Computed values

NbNi2Si4Zr (space group P4mm) by PBEsol => energy of formation -0.70 eV/atom